At the r2SCAN+rVV10 level, W3MoTe2Se4S2 (P3m1) shows a W 5d PDOS at EF (states/eV/W atom) of 0.023, a Mo 4d PDOS at EF (states/eV/Mo atom) of 0.19, a Te 5s PDOS at EF (states/eV/Te atom) of 0.00, a Te 5p PDOS at EF (states/eV/Te atom) of 0.21, a Se 4p PDOS at EF (states/eV/Se atom) of 0.00 and a S 3p PDOS at EF (states/eV/S atom) of 0.011.
According to r²SCAN, monoclinic La2ScIn2 (C2/m) has a La 5d PDOS at EF (states/eV/La atom) of 0.75, a La 4f PDOS at EF (states/eV/La atom) of 0.070, a Sc 3d PDOS at EF (states/eV/Sc atom) of 0.65, an In 5s PDOS at EF (states/eV/In atom) of 0.017 and an In 5p PDOS at EF (states/eV/In atom) of 0.45.
At the r²SCAN level, Y6Ge3Se2S (C2/m) shows an Y 4d PDOS at EF (states/eV/Y atom) of 0.17, a Ge 4s PDOS at EF (states/eV/Ge atom) of 0.00, a Ge 4p PDOS at EF (states/eV/Ge atom) of 0.19, a Se 4p PDOS at EF (states/eV/Se atom) of 0.041 and a S 3p PDOS at EF (states/eV/S atom) of 0.036.
At the r²SCAN level, tetragonal Zr3Si2 (P4/mbm) shows a Zr 4d PDOS at EF (states/eV/Zr atom) of 1.04 and a Si 3p PDOS at EF (states/eV/Si atom) of 0.15.
According to r²SCAN, cubic Co3NiN (Pm-3m) has a Co 3d PDOS at EF (states/eV/Co atom) of 1.06, a Ni 3d PDOS at EF (states/eV/Ni atom) of 1.45 and a N 2p PDOS at EF (states/eV/N atom) of 0.15.
At the r²SCAN level, cubic Ba3Rh4Ga4 (I-43m) shows a Ba 5d PDOS at EF (states/eV/Ba atom) of 0.55, a Rh 4d PDOS at EF (states/eV/Rh atom) of 0.81, a Ga 4s PDOS at EF (states/eV/Ga atom) of 0.11 and a Ga 4p PDOS at EF (states/eV/Ga atom) of 0.58.
According to r²SCAN, CePdZn (P-62m) has a Ce 5d PDOS at EF (states/eV/Ce atom) of 0.96, a Ce 4f PDOS at EF (states/eV/Ce atom) of 1.29, a Pd 4d PDOS at EF (states/eV/Pd atom) of 0.11 and a Zn 3d PDOS at EF (states/eV/Zn atom) of 0.008.
At the r²SCAN level, tetragonal YMn4P2 (P42/mnm) shows an Y 4d PDOS at EF (states/eV/Y atom) of 0.51, a Mn 3d PDOS at EF (states/eV/Mn atom) of 0.81 and a P 3p PDOS at EF (states/eV/P atom) of 0.094.
At the r²SCAN level, tetragonal Zr2Cu2SnSiAs2 (P-4m2) shows a Zr 4d PDOS at EF (states/eV/Zr atom) of 0.28, a Cu 3d PDOS at EF (states/eV/Cu atom) of 0.032, a Sn 5s PDOS at EF (states/eV/Sn atom) of 0.015, a Sn 5p PDOS at EF (states/eV/Sn atom) of 0.093, a Si 3p PDOS at EF (states/eV/Si atom) of 0.10 and an As 4s PDOS at EF (states/eV/As atom) of 0.002.
At the r²SCAN level, rhombohedral Ta2Cr3Al (R-3m) shows a Ta 5d PDOS at EF (states/eV/Ta atom) of 0.47, a Cr 3d PDOS at EF (states/eV/Cr atom) of 0.57 and an Al 3p PDOS at EF (states/eV/Al atom) of 0.15.
At the r²SCAN level, tetragonal ErCu2Si2 (I4/mmm) shows an Er 5d PDOS at EF (states/eV/Er atom) of 0.36, a Cu 3d PDOS at EF (states/eV/Cu atom) of 0.077 and a Si 3p PDOS at EF (states/eV/Si atom) of 0.21.
At the r²SCAN level, hexagonal La8CoIn3 (P63mc) shows a La 5d PDOS at EF (states/eV/La atom) of 0.31, a La 4f PDOS at EF (states/eV/La atom) of 0.047, a Co 3d PDOS at EF (states/eV/Co atom) of 0.24, an In 5s PDOS at EF (states/eV/In atom) of 0.011 and an In 5p PDOS at EF (states/eV/In atom) of 0.20.
At the r²SCAN level, tetragonal NbMn12 (I-4m2) shows a Nb 4d PDOS at EF (states/eV/Nb atom) of 0.81 and a Mn 3d PDOS at EF (states/eV/Mn atom) of 0.26.
At the r²SCAN level, monoclinic La3Mg7In4 (C2/m) shows a La 5d PDOS at EF (states/eV/La atom) of 0.75, a La 4f PDOS at EF (states/eV/La atom) of 0.066, an In 5s PDOS at EF (states/eV/In atom) of 0.020 and an In 5p PDOS at EF (states/eV/In atom) of 0.36.
At the r²SCAN level, ScCoAl (Amm2) shows a Sc 3d PDOS at EF (states/eV/Sc atom) of 0.63, a Co 3d PDOS at EF (states/eV/Co atom) of 0.66 and an Al 3p PDOS at EF (states/eV/Al atom) of 0.27.
At the r²SCAN level, orthorhombic NbPd5 (Cmmm) shows a Nb 4d PDOS at EF (states/eV/Nb atom) of 1.14 and a Pd 4d PDOS at EF (states/eV/Pd atom) of 0.29.